DFT results

MoVS4, neutral V-on-Mo antisite in a sheet, 36-atom cell, from the pure elements by LDA (remark: doubtful: it includes the strain energy of another functional's geometry) => ΔEf -0.07 eV
PtSe2Br2, neutral Se vacancy in a sheet, 20-atom cell by HSE06 => calculated maximum bandgap in the neighbourhood of the Fermi energy 0.638 eV, calculated HOMO-LUMO energy gap ΔEHL 0.488 eV
ScFeSi [I4/mmm], (100) surface, 3.8 Å film by r2SCAN => calculated electronic band gap 0.00 eV
InGa2Sn [P4/nmm] by HSE06 (remark: doubtful) => N(E) within ~0.4 eV of EF 0.460 states/eV per atom
ordered HfS1.5Se0.5 [Pm], 2D form, 2-layer by optB88-vdW => hole effective mass (harmonic mean over directions) 0.238 m0
Ta3V3Rh2 [R32], neutral missing rhodium atom, 32-atom simulation cell by r2SCAN => mean radial shift ⟨Δr⟩ of the defect's first neighbours (negative if inward) 0.000 Å, maximum host-atom displacement Δr_max 0.071 Å
(100) Pd3AuIn surface [Cmcm], 6.9-Å-thick slab by r2SCAN => E_surf 1.24 J/m2
Au6Ag5Sn, film, in (010) orientation,, film thickness ca. 9 Å, Miller–Bravais indices {11-20} in the hexagonal parent, Pd substitution at the outermost Ag positions by HSE06 => WF 4.88 eV